First-principles data

Rb2PdI3F (Amm2); r2SCAN + SOC; r²SCAN energy gap with spin-orbit interaction 0.78 eV
Ta2O5 (tantalum pentoxide) (C2); r2SCAN + SOC; r²SCAN energy gap with spin-orbit interaction 2.86 eV; vs measured: Ta2O5 (phase not stated): band gap = 4.0 eV (approximate)
SrAl2(SeO3)4 (P-1); r2SCAN + SOC; r²SCAN energy gap with spin-orbit interaction 4.64 eV
LiBiB2O5 (C2/c); r2SCAN + SOC; r²SCAN energy gap with spin-orbit interaction 3.55 eV